First-principles data

Calculations on one impact of a neutral 25 eV Kr atom on Si(100)-(2×1), with one H on each dimer atom (incident along the normal, on a line that passes 1.92 Å from Si 1.2 Å below the top and 0.14 Å from Si 2.5 Å below the top, slab at 0 K, at the moment of the greatest force on the projectile) with PBEsol on r2SCAN geometries (remark: not checked against measurements; one trajectory, not a mean) yield a potential energy relative to the slab at rest and the projectile at infinity of 10.17 eV. Calculations on one impact of a neutral 50 eV Ar atom on β-Si₃N₄ (0001) with 6.0 NH₂ and 6.0 NH per square nanometre, in which 6.0 NH₂ per square nanometre have been exchanged for Cl (incident along the normal, aimed at a point 0.1 Å from the highest Si atom, on a line that passes 1.00 Å from Cl 1.7 Å above the top and 0.10 Å from Si 0.1 Å below the top, slab at 0 K, at the moment of the greatest force on the projectile) with PBEsol on r2SCAN geometries (remark: not checked against measurements; one trajectory, not a mean) yield a potential energy relative to the slab at rest and the projectile at infinity of 15.25 eV. With RPBE on r2SCAN geometries, we obtain for one impact of a neutral 50 eV Ar atom on clean amorphous Al₂O₃ surface (incident along the normal, on a line that passes 0.83 Å from O 1.5 Å below the top and 1.21 Å from Al 1.9 Å below the top, slab at 0 K, at the moment of the greatest force on the projectile) (remark: not checked against measurements; one trajectory, not a mean; a learned potential made the glass) a potential energy relative to the slab at rest and the projectile at infinity of 15.97 eV. Calculations on one impact of a neutral 75 eV Ar atom on clean Mo(110) (incident along the normal, aimed at a point 0.1 Å from the middle of the widest gap between the top atoms, on a line that passes 1.56 Å from Mo at the top and 1.72 Å from Mo at the top, slab at 0 K, at the moment of the greatest force on the projectile) with PBEsol on r2SCAN geometries (remark: not checked against measurements; one trajectory, not a mean) yield a potential energy relative to the slab at rest and the projectile at infinity of 43.27 eV. Calculations on one impact of a neutral 5 eV H atom on clean amorphous InGaZnO₄ surface (incident along the normal, on a line that passes 0.86 Å from O 2.0 Å below the top and 1.02 Å from Zn 2.0 Å below the top, slab at 0 K, at the moment of the greatest force on the projectile) with PBEsol on r2SCAN geometries (remark: not checked against measurements; one trajectory, not a mean; a learned potential made the glass) yield a potential energy relative to the slab at rest and the projectile at infinity of 4.11 eV. Calculations on one impact of a neutral 50 eV Ar atom on freestanding 1LG (incident along the normal, on a line that passes 0.76 Å from C at the top and 0.86 Å from C at the top, slab at 0 K, at the moment of the greatest force on the projectile) with r2SCAN+rVV10 on r2SCAN geometries (remark: not checked against measurements; one trajectory, not a mean) yield a potential energy relative to the slab at rest and the projectile at infinity of 22.20 eV. With PBEsol on r2SCAN geometries, we obtain for one impact of a neutral 25 eV Ar atom on non-crystalline HfO₂ carrying OH at 6.7 nm⁻² (incident along the normal, on a line that passes 1.81 Å from H 0.8 Å below the top and 1.95 Å from O 1.2 Å below the top, slab at 0 K, at the moment of the greatest force on the projectile) (remark: not checked against measurements; one trajectory, not a mean; a learned potential made the glass) a potential energy relative to the slab at rest and the projectile at infinity of 12.51 eV. With RPBE on r2SCAN geometries, we obtain for one impact of a neutral 15 eV Ar atom on bare Ge(100), with buckled dimers (p(2×2)) (incident along the normal, aimed at a point 0.1 Å from the middle of the widest gap between the top atoms, on a line that passes 1.88 Å from Ge 1.6 Å below the top and 0.26 Å from Ge 3.0 Å below the top, slab at 0 K, at the moment of the greatest force on the projectile) (remark: not checked against measurements; one trajectory, not a mean) a potential energy relative to the slab at rest and the projectile at infinity of 11.36 eV.